DFT results

## Co4ZnGa3 (P4/mmm), (110) surface, 4.0 Å film
HISS results
remark: doubtful: it includes the strain energy of another functional's geometry
surface formation energy: 0.24 J m-2

## Ga4Rh5Mo (P4/mmm, #123)
N12 results
remark: doubtful: it includes the strain energy of another functional's geometry
E_form: -0.68 eV/atom

## Al2CoRh (Fm-3m, #225), gallium-for-cobalt substitution, 1 in 8
HISS results
density of states within about 0.4 eV of the Fermi energy: 0.285 states/eV per atom

## In2GaAl4P7 (Imm2), neutral Ga-on-P antisite (next to 4 Al), 28-atom cell
PBEsol results
remark: doubtful: the moment doesn't fit the electron count, so bands are partly filled on this k-mesh
net spin magnetization integrated over the cell: 1.074 Bohr magnetons
maximum atom-resolved spin moment: 0.167 Bohr magnetons

## W2Ir9Pd (P4/mmm), Ni substituting for Pd, 1 in 4
HSE06 results
energy of substitution: -0.04 eV

## CuYOSe (P4/nmm, #129)
HSE06 results
V/N: 16.5 Å³/atom

## NiMg2Si (P63/mmc, #194), (10-10) slab, 3.5 Å film
PBEsol results
surface formation energy: 1.29 J m-2

## NaBC (P-6m2), Ge substituting for B, 1 in 12
LDA results
remark: doubtful: it includes the strain energy of another functional's geometry
energy of substitution: 2.56 eV

## Sc2YS3 (P-3m1, #164), (10-10) slab, 9.6 Å film
PBEsol results
density of states within about 0.2 eV of the Fermi energy: 0.640 states/eV per atom

## ordered W0.75Mo0.25Ru3 (Pmm2, #25)
HSE06 results
density of states within about 0.4 eV of the Fermi energy: 0.835 states/eV per atom

## Ru2Os3CrV6 (Immm, #71)
r2SCAN results
shear sound speed (polycrystalline): 3.288 km s⁻¹
Debye temperature from elastic wave velocities: 462.6 K

## Co2Cu2Al (I4/mmm), (001) surface, 14.2 Å film
LDA results
density of states within about 0.2 eV of the Fermi energy: 1.149 states/eV per atom
near-EF spin polarization: -61.72 %
maximum atom-resolved spin moment: 0.704 Bohr magnetons
MAE (positive for easy axis): -0.088 meV atom⁻¹
E_MCA/A of the film (> 0 for easy axis): -1.837 mJ/m²
local orbital moment on the most magnetic species: 0.025 Bohr magnetons

## rock-salt barium monoxide, zirconium-for-barium substitution, 1 in 16
r²SCAN-L results
energy of substitution: 0.24 eV

## Pd3NiTi4Hf4 (Pm, #6)
vdW-DF-cx results
density of states within about 0.4 eV of the Fermi energy: 1.103 states/eV per atom

## InAgBaP2 (C2/m, #12), neutral vacancy on the indium sublattice, 30-atom cell
r2SCAN results
average outward displacement of the defect's nearest neighbors: -0.059 Å
largest displacement of a host atom: 0.800 Å

## PdTeI2, 2D sheet
r2SCAN results
IP: 5.96 eV